DFT results

A neutral Ge vacancy (next to 2 Ge and 8 Mo) in VMo4Ge3 (C2/c) (32-atom cell) was studied in PBEsol, where its electronic DOS in a window of about ±0.4 eV centered on the Fermi energy equals 0.695 states/eV per atom.

Within r2SCAN+SOC, Ti5Pt3 (Cmmm) is found to have an electronic DOS in a window of about ±0.4 eV centered on the Fermi energy of 1.143 states/eV per atom.

Zn substituting for Fe in BaFe4Sb12 (Im-3) (1 in 8) was studied in PBEsol, where its electronic DOS in a window of about ±0.4 eV centered on the Fermi energy equals 0.451 states/eV per atom, its net μ_spin per cell equals 0.000 μ_B and its largest atomic spin magnetic moment equals 0.000 μ_B.

ordered Hf₀.₅Zr₀.₅Zn₂ (F-43m, no. 216) was studied in PBEsol, where its electronic DOS in a window of about ±0.4 eV centered on the Fermi energy equals 0.944 states/eV per atom.

A neutral interstitial O atom (Oᵢ) in Ni₅Ga₆ (C2/m, no. 12) (supercell of 33 atoms) was studied in PBEsol (remark: doubtful: it relaxed to a cell whose proportions differ from the given one's by over 8%), where its electronic DOS in a window of about ±0.4 eV centered on the Fermi energy equals 0.399 states/eV per atom.

Within PBEsol, a neutral Te vacancy defect (Vac_Te) in Ti₆PtTe₂ (P-62m, no. 189) (supercell of 27 atoms) is found to have an electronic DOS in a window of about ±0.4 eV centered on the Fermi energy of 1.069 states/eV per atom.

Within r2SCAN, a neutral O vacancy defect (Vac_O) in Ba₂HfFeO₆ (Fm-3m, no. 225) (supercell of 30 atoms) is found to have an electronic DOS in a window of about ±0.4 eV centered on the Fermi energy of 0.110 states/eV per atom, a spin polarisation near the Fermi level of 99.28 %, a net μ_spin per cell of 14 μ_B and a largest atomic spin magnetic moment of 3.877 μ_B.

NdGa₆ (P4/nbm, no. 125) was studied in HSE06, where its electronic DOS in a window of about ±0.4 eV centered on the Fermi energy equals 0.169 states/eV per atom, its spin polarisation near the Fermi level equals 2.52 % and its largest atomic spin magnetic moment equals 3.044 μ_B.

Within PBEsol, Sc replacing Y (Sc_Y) in Y₂Zn₂In (P4/mbm, no. 127) (on 1 of 12 sublattice sites) is found to have an electronic DOS in a window of about ±0.4 eV centered on the Fermi energy of 0.755 states/eV per atom.

A neutral C vacancy defect (Vac_C) in HfWRuC (P-6m2, no. 187) (supercell of 32 atoms) was studied in r2SCAN, where its electronic DOS in a window of about ±0.4 eV centered on the Fermi energy equals 0.568 states/eV per atom.

AgCu6In (P-6m2) was studied in r2SCAN+D3(BJ), where its electronic DOS in a window of about ±0.4 eV centered on the Fermi energy equals 0.247 states/eV per atom.

Within HSE06, a neutral Ba vacancy defect (Vac_Ba) in BaAuGa (P2₁3, no. 198) (supercell of 24 atoms) is found to have an electronic DOS in a window of about ±0.4 eV centered on the Fermi energy of 0.416 states/eV per atom.